First-principles data

DFT (r2SCAN) gives the (001) facet of orthorhombic Ti4GdC2O4 [Cmcm] a surface energy of 1.85 J/m2.

DFT (r2SCAN) predicts that tetragonal Ca2BaH5F [P4/nmm] has a volume of 14.6 Å³/atom.

r2SCAN+rVV10 predicts that tetragonal La2NaSb2Se2I [P4/nmm] has a net moment of 0.00 μB/atom.

DFT (r2SCAN) gives the (110) facet of orthorhombic Fe2SiN3 [Cmc2_1] a surface energy of 1.67 J/m2.

hybrid DFT (HSE06) predicts that orthorhombic InTl3O6 [Ibca] has a calculated least direct gap of 0.64 eV, a calculated band gap with spin-orbit coupling of 0.63 eV, a density of 9.62 g/cm³ and an energy above competing phases of 7 meV/atom.

DFT (r2SCAN) gives dmitryivanovite (monocalcium aluminate) a density of 3.00 g/cm³, an energy above competing phases of 10 meV/atom and a cohesive energy of 6.26 eV/atom. In the lab, it shows a density of 2.98 g/cm³ (printed as relative density).

r2SCAN+rVV10 predicts that the (11-28) facet of trigonal Al3InTe6 [P3_2] has a surface energy of 0.53 J/m2.

the study of adsorption in HSE06 (starting from r2SCAN's structures) predicts that the (001) facet of tetragonal PdNi2Ge2 [P4/nmm] has an adsorption energy of CO by HSE06 of -0.02 eV.

hybrid DFT (HSE06) gives monoclinic PdCaO3 [P2_1/m] a calculated least direct gap of 2.25 eV and a calculated band gap with spin-orbit coupling of 1.77 eV.

r2SCAN+U gives the (01-3) facet of triclinic Cs8Mo3O16As [P1] an adsorption energy of H on an anion of -2.56 eV.

RPBE predicts that the (0001) surface of Ir36Zn36B [P3m1] (slab: large) has an adsorption energy of Cl by RPBE of -1.21 eV, an adsorption energy of OH by RPBE of -1.31 eV and an adsorption energy of Cl less that of OH by RPBE of 0.10 eV.

DFT (r2SCAN) predicts that Mg2Rh2Al [I4/mmm] has a volume of 15.4 Å³/atom.

DFT (PBEsol) predicts that hexagonal Ti7O3 [P6_3] has an energy of formation of -1.75 eV/atom.

r2SCAN+rVV10 predicts that rhombohedral CdPb3I8 [R-3m] has a bulk modulus of 15 GPa.

DFT (r2SCAN) predicts that trigonal Zn2Ta4C3 [P-3m1] has a volume of 13.1 Å³/atom.

DFT (r2SCAN) predicts that Cr4ZrN5 [P63/mmc] has an energy of formation of -1.03 eV/atom.

r2SCAN+rVV10 predicts that tetragonal Sr3KN8 [P4/mmm] has a bulk modulus of 63 GPa.

RPBE predicts that tetragonal Al2ZnNb [P4/mmm] (compare: mixture) has a volume in RPBE of 15.95 Å³ per atom and a formation energy in RPBE of -0.272 eV per atom.

DFT (r2SCAN) predicts that cubic Fe4PrAs12 [Im-3] (remark: 4f moments left out; the magnetic order is undecided) has a largest atomic moment of 0.38 μB, a magnetisation of 0.04 T, a size of the spin polarisation at Fermi level of 96 % and a lead of parallel spins over the best other order of 1 meV per magnetic atom. Experiment gives it an ordered moment of 1.59 μB (filled skutterudite, for Pr, 2 K, in 0.5 T along [001]) and a saturation moment per atom of 0.135 μB (filled skutterudite, single crystal, 2 K, in 5.5 T field).

DFT (r2SCAN) predicts that tetragonal WNb2Ti4Sb [I4/mmm] has an energy of formation of -0.11 eV/atom.

r2SCAN+rVV10 predicts that the (001) facet of orthorhombic Hf2CaSrO6 [Pmn2_1] has a surface energy of 1.62 J/m2.

r2SCAN+rVV10 gives the (011) surface of Be3GeTe5 [P1] (remark: may be polar) a surface energy of 0.60 J/m2.

DFT (r2SCAN) gives Cs2Mg2Mo3O12 [P213] a net moment of 0.00 μB/atom.

DFT (r2SCAN) gives K4Ba10CuNb15O50 [P2/m] a volume of 15.3 Å³/atom.